## RbF2 [I4/mmm]
DFT-HSE06 results
calculated bandgap energy: 0.00 eV

## Bi5SbS2Te7 [Cm]
r2SCAN+D3(BJ) results
calculated bandgap energy: 0.77 eV

## ScTl5S4 [C2/m]
rVV10 results
calculated bandgap energy: 0.25 eV

## YZr2Ga, (110) film, about 8 Å thick (on the ordered crystal's own axes), with Ti for the outermost Zr
DFT-HSE06 results
calculated bandgap energy: 0.00 eV

## CaInN, thin film exposing the (100) face, thickness: approx. 11 Å, indexing: ordered cell, substitution: Hg for outermost In
DFT-PBEsol results
calculated bandgap energy: 0.00 eV

## In2Se [C2/m], (001) surface, 12.2 Å film
DFT-PBEsol results
calculated bandgap energy: 0.29 eV

## delafossite CuInO2
DD-RSH-CAM results
calculated bandgap energy: 2.54 eV

## (100)-oriented BaZnP surface [C2/m], 11.4 Å thick layer
DFT-HSE06 results
calculated bandgap energy: 0.56 eV

## (100)-oriented AgIn8 surface [I4/mmm], 19.6 Å thick layer
DFT-PBEsol results
calculated bandgap energy: 0.00 eV

## (110)-oriented NaPbIrH6 surface [F-43m], 5.2 Å thick layer
HISS results
calculated bandgap energy: 3.18 eV

## (110)-oriented PdNi2Sn4 surface [C2/m], 3.9 Å thick layer
DFT-r2SCAN results
calculated bandgap energy: 0.00 eV

## Nb10MoW [C2/m]
DFT-HSE06 results
calculated bandgap energy: 0.00 eV

## ullmannite-type IrSbSe
DFT-HSE06 results
calculated bandgap energy: 1.94 eV

## HfZrCoAs, thin film exposing the (100) face, thickness: approx. 10 Å, indexing: ordered cell, substitution: P for outermost As
DFT-HSE06 results
calculated bandgap energy: 0.00 eV

## Na2InGaSe4 [I-4]
r2SCAN+D3(BJ)-ATM+SOC results
calculated bandgap energy: 2.11 eV

## (10-10)-oriented ScTi3In3 surface [P63/m], 14.2 Å thick layer
DFT-r2SCAN results
calculated bandgap energy: 0.00 eV